{"formula": "reaction AlCl* → Al* + Cl* on Al/Rh-terminated RhAl(110) precovered with 4.9 AlCl per nm²", "case": "slab area 1.01 × 10⁻¹⁴ cm² per cell", "xc": "rev-vdW-DF2", "remark": "the barrier may be too high, as the path starts above the reactants' lowest state", "Al-Cl distance in the transition state (breaking bond) [Å]": 3.27, "magnitude of the transition state's imaginary frequency (rigid slab) [cm-1]": 48, "net Bader charge on the adsorbate in the transition state [e]": 0.97, "zero-point correction to the forward barrier [eV]": -0.01}
{"formula": "AlClF2(ads) → AlF2(ads) + Cl(ads) on Al-terminated NiAl(100)", "xc": "rev-vdW-DF2", "Al-Cl distance in the transition state (breaking bond) [Å]": 3.37, "magnitude of the transition state's imaginary frequency (rigid slab) [cm-1]": 72, "net Bader charge on the adsorbate in the transition state [e]": -1.60, "zero-point correction to the forward barrier [eV]": -0.02}